1. palladium indium boride (Pd6In2B) in Fm-3m, #225: r²SCAN, from the optical spectrum intraband plasma frequency 4.29 eV
2. As3LiSi6 in Cc, #9, temperature: 300, grain: 50: r²SCAN phonon thermal conductivity along the c axis at 300 K from r2SCAN Boltzmann transport calculations 15.10 W/m·K, fraction of bulk lattice thermal conductivity retained at a grain size of 50 nm at 300 K (r2SCAN) 28 %
3. nickel indium hydride (Ni3InH) in Pm-3m, #221: r²SCAN total magnetic moment per atom 0.00 μB per atom
4. lithium beryllium aluminum silicide (Li6BeAlSi) in P-6m2, #187: r²SCAN total magnetic moment per atom 0.00 μB per atom
5. CdMgSe6Si2 in C2, #5: r²SCAN mass per unit volume 4.06 g/cm^3, energy above the convex hull of competing phases 29 meV per atom, E_coh per atom 3.47 eV per atom
6. AlBr7Te in P213, #198: r²SCAN+D4 atomic volume 37.7 Å3/atom
7. lithium palladium hydride (Li3PdH3) in P63/m, #176: r²SCAN total magnetic moment per atom 0.00 μB per atom
8. NiP4Si3 in P-43m, #215: HSE calculated direct band gap 1.26 eV
9. sodium hexafluorohafnate in P-3m1, #164: HSE calculated direct band gap 8.63 eV
10. Zr-Bi compound Zr3Bi in Pm-3n, #223: r²SCAN+rVV10 enthalpy of formation -0.29 eV per atom
11. Sc-Tc-Ag compound Sc2TcAg in P4/mmm, #123: r²SCAN total magnetic moment per atom 0.00 μB per atom
12. thallium(I) molybdate in C2, #5: HSE calculated bandgap 3.91 eV
13. nickel lead bismuth sulfide (Ni3PbBiS2) in R-3m, #166: r²SCAN mass per unit volume 8.64 g/cm^3, E_coh per atom 3.90 eV per atom, N(E_F) 0.306 per eV per atom
14. Fe-Ru-Os compound FeRu4Os in P-6m2, #187: r²SCAN total magnetic moment per atom 0.00 μB per atom
15. BiBrLi2Se2 in P-3m1, #164: GGA-PBEsol magnitude ratio of negative to positive mode contributions to the CTE at 300 K (PBEsol) 0.0 %, adiabatic compression heating coefficient at 300 K calculated with PBEsol 17.5 K/GPa
16. Nb2CSe2 in R-3m: r²SCAN+D4 enthalpy of formation -0.89 eV per atom